Calculated properties

Crystal & Symmetry & Functional & Result \\
\hline
In$_{2}$PAs & P3m1 & DFT-r2SCAN & C$_{33}$ 119.6 GPa; C$_{44}$ 27.52 GPa; Hill-averaged Poisson ratio 0.285; empirical-model Hv 4.757 GPa; longitudinal wave speed c$_{L}$ in a polycrystal 4.517 km s⁻¹; aggregate shear-wave velocity V$_{S}$ 2.475 km s⁻¹ \\
Ba2InSbO6 & P4/mmm & DFT-PBEsol & lowest zone-center optical phonon frequency (negative if imaginary) 83.83 1/cm \\